Calculated properties

Cs$_{2}$Li$_{2}$Se$_{4}$Th (No. 12), Va$_\text{Li}^{0}$, supercell size: 27 atoms
functional: DFT (PBEsol)
remark: doubtful: the moment doesn't fit the electron count, so bands are partly filled on this k-mesh
net spin moment of the cell: 0.566 μB
largest spin moment on one atom: 0.086 μB

La$_{2}$O$_{6}$PdZn (No. 148), Pd$_\text{La}^{0}$, supercell size: 30 atoms
functional: EV93
net spin moment of the cell: 1.007 μB
largest spin moment on one atom: 0.510 μB

In7P3As4 (R3m), neutral In vacancy (site 4 of 7), 42-atom cell
functional: DFT (r2SCAN)
remark: doubtful: the moment doesn't fit the electron count, so bands are partly filled on this k-mesh
net spin moment of the cell: 1.868 μB
largest spin moment on one atom: 0.415 μB

AsHgS$_{3}$Tl (No. 64), Cd$_\text{Tl}$, 25% Cd substitution
functional: DFT (LDA)
remark: doubtful
net spin moment of the cell: 0.058 μB
largest spin moment on one atom: 0.011 μB

GdTaO4 (P2/c), Nb substituting for Ta, 1 in 4
functional: DFT (r2SCAN)
net spin moment of the cell: 28 μB
largest spin moment on one atom: 6.750 μB

Ag$_{2}$Cr$_{3}$S$_{8}$Ta (No. 166), Cr$_\text{Ag}^{0}$, supercell size: 28 atoms
functional: r2SCAN+rVV10
net spin moment of the cell: 23 μB
largest spin moment on one atom: 3.601 μB

InGaAl2N4 (I-4), Hg substituting for Al (site 1 of 2), 1 in 8
functional: DFT (PBEsol)
remark: doubtful
net spin moment of the cell: 0.332 μB
largest spin moment on one atom: 0.053 μB

GeSiO4 (Cmmm), P substituting for O (next to 2 Ge and 1 Si), 1 in 32
functional: r2SCAN+rVV10
net spin moment of the cell: 1 μB
largest spin moment on one atom: 0.430 μB

Li2YBiTe4 (P2/m), neutral Li-on-Te antisite (next to 2 Bi, 3 Li and 1 Y), 32-atom cell
functional: DFT (r2SCAN)
net spin moment of the cell: 1 μB
largest spin moment on one atom: 0.217 μB

BaO$_{7}$Si$_{2}$Zn$_{2}$ (No. 63), Sb$_\text{Si}$, sublattice concentration 1/4
functional: mBJ
net spin moment of the cell: 1 μB
largest spin moment on one atom: 0.215 μB

BeCdSe$_{2}$ (No. 122), Va$_\text{Cd}^{0}$, supercell size: 32 atoms
functional: DFT (LDA)
remark: doubtful: the moment doesn't fit the electron count, so bands are partly filled on this k-mesh
net spin moment of the cell: 1.109 μB
largest spin moment on one atom: 0.115 μB

chalcopyrite AgInS$_{2}$ (No. 122), Nb$_\text{Ag}$, sublattice concentration 1/8
functional: DFT (r2SCAN)
remark: doubtful: the moment doesn't fit the electron count, so bands are partly filled on this k-mesh
net spin moment of the cell: 0.817 μB
largest spin moment on one atom: 0.750 μB

HgO (No. 15), Cu$_\text{Hg}$, sublattice concentration 1/18
functional: rVV10
remark: doubtful: it relaxed to a cell whose proportions differ from the given one's by over 8%
net spin moment of the cell: 1 μB
largest spin moment on one atom: 0.520 μB

O$_{3}$SiZn (No. 72), Nb$_\text{Zn}$, 25% Nb substitution
functional: rev-vdW-DF2
remark: doubtful: the moment doesn't fit the electron count, so bands are partly filled on this k-mesh
net spin moment of the cell: 1.222 μB
largest spin moment on one atom: 1.040 μB

D03 Fe$_{3}$Ga (No. 225), Hg$_\text{Ga}$, 25% Hg substitution
functional: DFT (PBEsol)
net spin moment of the cell: 24.8 μB
largest spin moment on one atom: 2.495 μB

Al$_{4}$Bi$_{2}$O$_{9}$ (No. 55), Ti$_\text{Bi}$, sublattice concentration 1/4
functional: DFT (r2SCAN)
net spin moment of the cell: 1 μB
largest spin moment on one atom: 0.636 μB